Simulation summary

Task: estimate the HSE result for Nb1 Zr2 (space group Cmcm, no. 63).
Answer: volume per atom 21 Å3/atom

Task: estimate the optB86b-vdW result for Ge2 Pd1 Ru1 Sr1 (space group F222, no. 22).
Answer: volume per atom 19 Å3/atom